At the PBEsol at r2SCAN's lattice level, the boron–nitrogen complex (B_{Ga}–N_{i}) in wurtzite gallium nitride in P6_3mc (charge state +3, Cs symmetry) shows an average distance between the defect N atom and 2 neighboring N atoms of 1.323 Å and an average distance between the defect B atom and 3 neighboring N atoms of 1.466 Å.